formula; system; method; remark; log K for binding at 25 °C
reaction [Bi(C₂H₃O₂)(H₂O)₆]²⁺ + C₂H₃O₂⁻ ⇌ [Bi(C₂H₃O₂)₂(H₂O)₅]⁺ + H₂O in aqueous solution; ligand, in any protonation state: acetate; ωB97M-V/C-PCM//B3LYP-D4 with no outer waters; the same calculation in ωB97M-V/SMD missed its lab check; 14.9
formation of [Cd(CH₂N₅)₂(H₂O)₄] from [Cd(CH₂N₅)(H₂O)₅]⁺ and CH₂N₅⁻ in aqueous solution with loss of H₂O; ligand, in any protonation state: 5-aminotetrazolate; r2SCAN-D4/SMD//B3LYP-D4 with 12 explicit outer waters; "the same calculation in ωB97M-V/SMD missed its lab check; the method's mean absolute error on like measurements is 2.9 log units"; 1.3
ligand exchange [Zn(H₂O)₆]²⁺ + C₂H₆O₇P₂²⁻ ⇄ [Zn(C₂H₆O₇P₂)(H₂O)₄]⁰ + 2 H₂O in aqueous medium; ligand, in any protonation state: 1-hydroxyethane-1,1-diphosphonate; PBE0-D3(BJ)/SMD//B3LYP-D4 with no outer waters; "the same calculation in ωB97M-V/SMD missed its lab check; the method's mean absolute error on like measurements is 10.0 log units"; 15.2
the aqueous equilibrium [Y(H2O)8]³⁺ + C2H6O7P2²⁻ ⇌ [Y(C2H6O7P2)(H2O)7]⁺ + H2O; ligand, in any protonation state: 1-hydroxyethane-1,1-diphosphonate; LC-ωPBE-D3(BJ)/SMD//B3LYP-D4 with no outer waters; "the same calculation in ωB97M-V/SMD missed its lab check; the method's mean absolute error on like measurements is 10.4 log units"; 14.9
reaction [CuI(H₂O)₃] + I⁻ ⇌ [CuI₂(H₂O)]⁻ + 2 H₂O in aqueous solution; -; PBE0-D3(BJ)/SMD//B3LYP-D4 with no outer waters; "the same calculation in ωB97M-V/SMD missed its lab check; the method's mean absolute error on like measurements is 10.0 log units"; 9.4
inner-sphere complexation of [Pd(H₂O)₄]²⁺ with Br⁻ in water to give [PdBr(H₂O)₃]⁺ and H₂O; -; DLPNO-CCSD(T)/CBS//B3LYP-D4 plus ωB97M-V/SMD solvation with no outer waters; "the same calculation in ωB97M-V/SMD missed its lab check; the method's mean absolute error on like measurements is 9.5 log units"; 18.5